DFT results

Calculations on the gas-phase dissociative ionization e⁻ + EtNH2 → CH3CHNH2⁺ + H + 2 e⁻ (parent molecule: ethylamine) with CCSD(T)//ωB97X-D3(BJ) yield a thermodynamic threshold energy at 0 K of 9.57 eV.
Calculations on dissociative electron attachment to gas-phase ZrOF$_2$ yielding O⁻ and ZrF$_2$ with PBE0-D3(BJ)//ωB97X-D3(BJ) (remark: not checked against measurements; a ground state's spin is unsure) yield a thermodynamic threshold energy at 0 K of 5.92 eV.
With PBE0-D3(BJ)//ωB97X-D3(BJ), we obtain for the gas-phase dissociative ionization e⁻ + SH(NMe2) → SH⁺ + NMe2 + 2 e⁻ (remark: not checked against measurements) a thermodynamic threshold energy at 0 K of 12.79 eV.
With B2GP-PLYP-D3(BJ)//ωB97X-D3(BJ), we obtain for the gas-phase dissociative electron attachment e⁻ + TiCl2(NEtMe) → TiCl(NEtMe) + Cl⁻ (remark: not checked against measurements) a thermodynamic threshold energy at 0 K of 1.42 eV.
With ωB97M-V//ωB97X-D3(BJ), we obtain for the gas-phase dissociative ionization e⁻ + TaF4(OtBu) → TaF4 + OtBu⁺ (rearranged) + 2 e⁻ (remark: not checked against measurements) a thermodynamic threshold energy at 0 K of 10.60 eV.
With ωB97M-V//ωB97X-D3(BJ), we obtain for the gas-phase dissociative electron attachment e⁻ + InPhCl2 → InPhCl + Cl⁻ (remark: not checked against measurements) a thermodynamic threshold energy at 0 K of 0.41 eV.
Calculations on the gas-phase dissociative electron attachment e⁻ + Si(NH2)(NMe2)2 → Si(NH2)(NMe2) + NMe2⁻ with r2SCAN-D4//ωB97X-D3(BJ) (remark: not checked against measurements) yield a thermodynamic threshold energy at 0 K of 1.48 eV.
With r2SCAN-D4//ωB97X-D3(BJ), we obtain for the gas-phase dissociative ionization e⁻ + ZnMe(CH2SiMe3) → ZnMe⁺ + CH2SiMe3 + 2 e⁻ (remark: not checked against measurements) a thermodynamic threshold energy at 0 K of 10.43 eV.
Calculations on the gas-phase dissociative electron attachment e⁻ + MoCl(PMe3) → MoCl⁻ + PMe3 with PBE0-D3(BJ)//ωB97X-D3(BJ) (remark: not checked against measurements; a ground state's spin is unsure) yield a thermodynamic threshold energy at 0 K of 0.61 eV.
Calculations on the gas-phase dissociative ionization e⁻ + (SiCl3)2O → SiCl3OSiCl2 + Cl⁺ + 2 e⁻ (parent molecule: hexachlorodisiloxane) with ωB97M-V//ωB97X-D3(BJ) (remark: not checked against measurements) yield a thermodynamic threshold energy at 0 K of 17.87 eV.
Calculations on the gas-phase dissociative ionization e⁻ + BMe2(SMe) → BMe2⁺ + SMe + 2 e⁻ with CCSD(T)//ωB97X-D3(BJ) (remark: not checked against measurements) yield a thermodynamic threshold energy at 0 K of 10.65 eV.
Calculations on the gas-phase dissociative ionization e⁻ + disilazane → SiH3NHSiH2 + H⁺ + 2 e⁻ with PBE0-D3(BJ)//ωB97X-D3(BJ) (remark: not checked against measurements) yield a thermodynamic threshold energy at 0 K of 17.29 eV.